DFT results

compound & space group & method & result \\
\hline
Mo$_2$VW$_2$ & C2/m & DFT (r2SCAN) & mean Bader charge (V) 0.73 e; mean Bader charge (W) -0.23 e; mean Bader charge (Mo) -0.13 e \\
Pb2OClF & Cmme & DFT (r2SCAN) & mean Bader charge (Pb) 1.40 e; mean Bader charge (O) -1.24 e; mean Bader charge (Cl) -0.77 e; mean Bader charge (F) -0.80 e \\
Cl$_2$S$_4$SbTl$_5$ & Amm2 & r2SCAN+rVV10 & mean Bader charge (Tl) 0.66 e; mean Bader charge (Sb) 1.64 e; mean Bader charge (S) -0.87 e; mean Bader charge (Cl) -0.72 e \\
Cs2CdGe & Cmcm & DFT (r2SCAN) & mean Bader charge (Cs) 0.67 e; mean Bader charge (Cd) -0.23 e; mean Bader charge (Ge) -1.10 e \\
Sc3Cu6Ga5 & Immm & DFT (r2SCAN) & mean Bader charge (Sc) 1.57 e; mean Bader charge (Cu) -0.48 e; mean Bader charge (Ga) -0.37 e \\
P$_7$V$_{12}$ & P-6 & DFT (r2SCAN) & mean Bader charge (V) 0.93 e; mean Bader charge (P) -1.59 e \\
GeHf$_3$Sb$_2$Zr$_3$ & P-62m & DFT (r2SCAN) & mean Bader charge (Hf) 0.90 e; mean Bader charge (Zr) 1.05 e; mean Bader charge (Ge) -2.12 e; mean Bader charge (Sb) -1.86 e \\
IrRhY$_2$ & Fm-3m & DFT (r2SCAN) & mean Bader charge (Y) 1.65 e; mean Bader charge (Rh) -1.35 e; mean Bader charge (Ir) -1.96 e \\
NaLiCuH3 & P21/m & DFT (r2SCAN) & mean Bader charge (Na) 0.83 e; mean Bader charge (Li) 0.88 e; mean Bader charge (Cu) 0.15 e; mean Bader charge (H) -0.62 e \\
BCo$_3$FeLa & P6/mmm & DFT (r2SCAN) & mean Bader charge (La) 1.35 e; mean Bader charge (Fe) 0.04 e; mean Bader charge (Co) -0.29 e; mean Bader charge (B) -0.52 e \\
Tl3Tb2ErSe6 & C2/m & r2SCAN+rVV10 & mean Bader charge (Tl) 0.58 e; mean Bader charge (Tb) 1.87 e; mean Bader charge (Er) 1.89 e; mean Bader charge (Se) -1.22 e \\
C16H16N4O6S2 & P-1 & r2SCAN+rVV10 & mean Bader charge (C) 0.20 e; mean Bader charge (H) 0.24 e; mean Bader charge (O) -1.41 e; mean Bader charge (N) -1.36 e; mean Bader charge (S) 3.39 e \\
Co$_2$LaSn$_2$ & P4/nmm & DFT (r2SCAN) & mean Bader charge (La) 1.52 e; mean Bader charge (Co) -0.36 e; mean Bader charge (Sn) -0.40 e \\
beta-AgI$_3$O$_8$ & - & DFT (r2SCAN) & mean Bader charge (Ag) 0.77 e; mean Bader charge (I) 2.70 e; mean Bader charge (O) -1.11 e \\
CeCrS$_3$ & Pnma & DFT (r2SCAN) & mean Bader charge (Ce) 1.88 e; mean Bader charge (Cr) 1.40 e; mean Bader charge (S) -1.09 e \\
GaN$_2$Ti$_7$ & Fm-3m & DFT (r2SCAN) & mean Bader charge (Ti) 0.83 e; mean Bader charge (Ga) -1.66 e; mean Bader charge (N) -2.08 e \\